Calculated properties

Compound; Space group; Case; Method; Remark; Highest power factor over relaxation time (300 K) [×10¹⁰ W/(m K² s)]; Highest power factor over relaxation time (600 K) [×10¹⁰ W/(m K² s)]; Highest power factor over relaxation time (900 K) [×10¹⁰ W/(m K² s)]
CdPd3O4; Pm-3n; conduction electrons; r²SCAN + SOC; The undoped crystal's own electrons and holes change the coefficient by 10 μV/K or more up to 10²¹ per cm³ at 300 K, up to 10²¹ at 600 K and up to 10²¹ at 900 K, and the second set's often at heavier doping and lower temperature too. Those values, of which some even have their sign reversed, hang on the overlap, and on giving electrons and holes the same relaxation time. r2SCAN can close a real gap; 10; 10; 6.2
PbTi2O5; Pmmn; electrons; r²SCAN + SOC; -; 11; 21; 28
RhSnTe; P21/c; holes; r²SCAN + SOC; The undoped crystal's own electrons and holes change the coefficient by 10 μV/K or more up to 10¹⁸ per cm³ at 300 K, up to 10¹⁹ at 600 K and up to 10²⁰ at 900 K, and the second set's often at heavier doping and lower temperature too. Those values hang on the gap, and on giving electrons and holes the same relaxation time. r2SCAN usually makes a gap too narrow. HSE06 gives these bands a gap of 0.49 eV; 17; 45; 68
austinite (calcium zinc arsenate hydroxide); -; conduction electrons; r²SCAN + SOC; -; 2.7; 7.4; 13
La3YO6; Ia-3; conduction electrons; r²SCAN + SOC; -; 3.2; 8.5; 15
YPSe3S; P-1; conduction electrons; HSE06 + SOC; -; 7.9; 18; 29
YAg3P2S8; C2/c; hole carriers; r²SCAN + SOC; -; 7.1; 9.6; 12
SrAgScTe3; P2_1/m; conduction electrons; HSE06 + SOC; -; 4.7; 11; 16